[PBEsol on HSE06 geometries] 4H-SiC, oxygen interstitial complexed with an arsenic substitutional on silicon, 4H polytype, charge 0, spin 1/2, on the quasi-cubic site of Si, about C1 symmetry, nucleus: C with 4 Si at 1.88 to 1.90 Å, 3.6 Å from the atom with the most spin (remark: this charge is never the stable one; probably depends on the cell's size): isotropic ¹³C hyperfine coupling constant = 32.6 MHz, anisotropic ¹³C HFC A_aniso (A∥ = A_iso + 2A_aniso) = 0.23 MHz, Voronoi spin population of the atom = 0.007 electrons
[HSE] alpha-quartz SiO2 [P3221], C on Si's site next to interstitial O, charge +1, spin 1/2, about C1 symmetry, nucleus: C with 3 O at 1.27 to 1.28 Å, part of the defect, 3.01 Å from the atom with the most spin: isotropic ¹³C hyperfine coupling constant = -0.05 MHz, anisotropic ¹³C HFC A_aniso (A∥ = A_iso + 2A_aniso) = 0.66 MHz, Voronoi spin population of the atom = -0.001 electrons
[DD-PBE0 on HSE06 geometries] diamond (C), magnesium on a lattice site, charge 0, spin 1, about C3v symmetry, nucleus: C with 3 C at 1.49 Å and 1 Mg at 1.83 Å, 3.02 Å from the atom with the most spin: isotropic ¹³C hyperfine coupling constant = -3.01 MHz, anisotropic ¹³C HFC A_aniso (A∥ = A_iso + 2A_aniso) = 0.02 MHz, Voronoi spin population of the atom = 0.000 electrons
[r2SCAN on HSE06 geometries] c-Si, carbon interstitial complexed with germanium on a lattice site, charge -1, spin 1/2, about Cs symmetry, nucleus: C with 3 Si at 1.76 to 1.80 Å, part of the defect, 1.76 Å from the atom with the most spin (remark: rough, as it's sensitive to the k-mesh; in a test radical the isotropic part was over 25% off the all-electron value): isotropic ¹³C hyperfine coupling constant = 11.0 MHz, anisotropic ¹³C HFC A_aniso (A∥ = A_iso + 2A_aniso) = 1.75 MHz